zirconium diffusion along the (11-22)[1-100] symmetric tilt grain boundary in hexagonal close-packed ruthenium
functional: PBEsol
remark: the same calculation in r2SCAN missed its lab check
Arrhenius activation energy for diffusion along [1-100], including any point-defect formation term: 4.43 eV
Arrhenius activation energy for diffusion along [11-2-3], including any point-defect formation term: 3.84 eV
change in diffusion activation energy from bulk to boundary (direction of lowest activation energy): -1.18 eV
activation enthalpy of s·δ·Dgb relative to volume diffusion, lowest-energy direction: -1.78 eV